{"formula": "orthorhombic Ti7VMo4Co4", "sg": "No. 38", "case": "mid pair", "xc": "HSE06", "remark": "doubtful: it includes the strain energy of another functional's geometry", "interaction energy of the pair (negative for attraction) [eV]": 0.098}
{"formula": "tetragonal Ag2AlBSe4", "sg": "No. 82", "xc": "PBEsol", "theoretical band gap [eV]": 1.2}
{"formula": "tetragonal Nb5Cr4Fe (101) surface", "sg": "No. 123", "case": "film thickness 9.0 Å", "xc": "r2SCAN", "net magnetic moment [μB/atom]": 0.7}
{"formula": "monoclinic In2Al5P2As5", "sg": "No. 8", "case": "neutral V_As defect (site 4 of 5), 42-atom supercell", "xc": "r2SCAN", "mean outward shift of the defect site's first shell of neighbours [Å]": -0.196, "largest shift of a host atom [Å]": 0.422}
{"formula": "orthorhombic Zr3TaSi2 (110) surface", "sg": "No. 42", "case": "film thickness 6.8 Å", "xc": "rMS-RPBEl", "work function [eV]": 3.2}
{"formula": "rocksalt ScS", "sg": "No. 225", "case": "Y_Sc defect, substituted fraction x = 1/27", "xc": "SG4", "density of states within about 0.4 eV of the Fermi level [states/eV per atom]": 0.517}
{"formula": "orthorhombic BaZnGe", "sg": "No. 63", "xc": "HSE06", "theoretical band gap [eV]": 0.0}
{"formula": "trigonal AuCu2InSn4", "sg": "No. 164", "case": "Ni_Cu defect, substituted fraction x = 1/8", "xc": "r2SCAN", "density of states within about 0.4 eV of the Fermi level [states/eV per atom]": 0.408}
{"formula": "Pt2SSe3", "case": "Sb substituting for Se (site 5 of 6) in a sheet, 16.7% Sb", "xc": "r2SCAN", "lattice constant a [Å]": 3.639, "lattice constant b [Å]": 12.90, "height between the outermost atoms [Å]": 2.999, "mean distance from the doped site to its 3 nearest neighbours [Å]": 2.688, "change in area per atom [%]": 1.197}
{"formula": "tetragonal Pt8Ni (100) surface", "sg": "No. 139", "case": "film thickness 12.3 Å", "xc": "HSE06", "theoretical band gap [eV]": 0.0}
{"formula": "MnFe2Al3", "case": "(101) film, about 8 Å thick ({310} on the underlying cubic axes), with Cd for the outermost Al", "xc": "PBEsol", "remark": "doubtful", "spin polarisation near the Fermi level [%]": -59.24}
{"formula": "rhombohedral Ga3AlN4", "sg": "No. 160", "case": "C_N defect (site 4 of 4), substituted fraction x = 1/16", "xc": "LDA", "remark": "doubtful: the moment doesn't fit the electron count, so bands are partly filled on this k-mesh", "theoretical widest gap near the Fermi level [eV]": 1.781, "theoretical gap between filled and empty levels [eV]": 0.000, "experimental value": "Al0.25Ga0.75N (alloy, amorphous): optical gap = 4.1 eV (film, from transmission cutoff near 300 nm, UV-visible transmission)"}
{"formula": "tetragonal Ca2AgCu3P4", "sg": "No. 115", "case": "Sb_P defect (site 3 of 3), with 25% antimony", "xc": "PBEsol+D3(BJ)", "remark": "doubtful", "refractive index at 589 nm": 3.172}
{"formula": "KTlI2", "sg": "R-3m", "case": "(11-20) surface, 7.4 Å film", "xc": "HSE06", "surface energy [J/m2]": 0.2}
{"formula": "monoclinic TaNb3Co2Si4", "sg": "No. 5", "xc": "PET-OMat-S (machine-learned potential)", "volume [Å³/atom]": 14}
{"formula": "RuCo3CuAl3", "sg": "P4mm", "case": "neutral Al vacancy (next to 9 Al, 1 Co and 4 Ru), 32-atom cell", "xc": "r2SCAN", "density of states within about 0.4 eV of the Fermi level [states/eV per atom]": 0.681, "spin polarisation near the Fermi level [%]": -43.38, "net spin moment of the cell [μB]": 18.17, "largest spin moment on one atom [μB]": 2.028}
{"formula": "orthorhombic RuWO5", "sg": "No. 38", "case": "N_O defect (next to 1 Ru and 2 W), (100) biaxial strain ε∥ = -0.75% (ordered-cell indexing), 20% N", "xc": "LDA", "density of states within about 0.4 eV of the Fermi level [states/eV per atom]": 0.450}
{"formula": "cubic NiAlP (110) surface", "sg": "No. 216", "case": "film thickness 15.4 Å", "xc": "HSE06", "work function [eV]": 4.3}
{"formula": "V3Cr3Ge2", "sg": "R32", "case": "(10-10) surface, 9.4 Å film", "xc": "PBEsol", "mean distance to the nearest neighbour [Å]": 2.302, "distance between the film's outermost nuclei [Å]": 8.128, "shortest distance between two atoms [Å]": 2.088}
{"formula": "tetragonal Pt6ZnSb", "sg": "No. 123", "case": "neutral V_Pt defect (next to 8 Pt, 2 Sb and 2 Zn), 32-atom supercell", "xc": "r2SCAN", "mean outward shift of the defect site's first shell of neighbours [Å]": -0.063, "largest shift of a host atom [Å]": 0.222}
{"formula": "hexagonal Co2PdNi", "sg": "No. 187", "xc": "r2SCAN", "remark": "without LO-TO splitting", "highest zone-center phonon frequency [cm-1]": 272}
{"formula": "tetragonal CsRb4Br5 (110) surface", "sg": "No. 139", "case": "film thickness 13.9 Å", "xc": "PET-OMat-S (machine-learned potential)", "surface energy [J/m2]": 0.1}
{"formula": "hexagonal Mg3Ru2PtSn3 (10-10) surface", "sg": "No. 189", "case": "film thickness 6.5 Å", "xc": "BEEF-vdW", "theoretical band gap [eV]": 0.0}
{"formula": "rhombohedral Sc4Pt2AuAg (11-20) surface", "sg": "No. 166", "case": "film thickness 7.0 Å", "xc": "HSE06", "work function [eV]": 3.6}
{"formula": "trigonal Ti3TaIn2C2", "sg": "No. 156", "case": "Zr_Ta defect, substituted fraction x = 1/4", "xc": "PBEsol", "density of states within about 0.4 eV of the Fermi level [states/eV per atom]": 0.378}
{"formula": "monoclinic YSc4AlN6", "sg": "No. 10", "case": "neutral V_Sc defect (site 2 of 2), 24-atom supercell", "xc": "PBEsol", "remark": "doubtful: the moment doesn't fit the electron count, so bands are partly filled on this k-mesh", "net spin moment of the cell [μB]": 1.593, "largest spin moment on one atom [μB]": 0.383}
{"formula": "ZrRh2", "sg": "Pnma", "case": "(100) surface, 5.5 Å film", "xc": "r2SCAN", "remark": "doubtful: it includes the strain energy of another functional's geometry", "surface energy [J/m2]": 2.2}
{"formula": "tetragonal YSc2N3", "sg": "No. 129", "xc": "HSE06", "volume [Å³/atom]": 13}
{"formula": "monoclinic Rb2PtTe2", "sg": "No. 12", "case": "Bi_Pt defect, substituted fraction x = 1/7", "xc": "MS0", "net spin moment of the cell [μB]": 1, "largest spin moment on one atom [μB]": 0.239}
{"formula": "hexagonal KCuTe (11-20) surface", "sg": "No. 194", "case": "film thickness 11.0 Å", "xc": "HSE12s", "electron affinity [eV]": 2.3}
{"formula": "rhombohedral BaPd2Al", "sg": "No. 166", "case": "Ga_Al defect, substituted fraction x = 1/8", "xc": "HSE06", "remark": "doubtful: it includes the strain energy of another functional's geometry", "substitution energy [eV]": 0.1}
{"formula": "TiNbV", "sg": "P4/nmm", "case": "(110) surface, 4.5 Å film", "xc": "PBEsol", "density of states within about 0.2 eV of the Fermi level [states/eV per atom]": 1.506}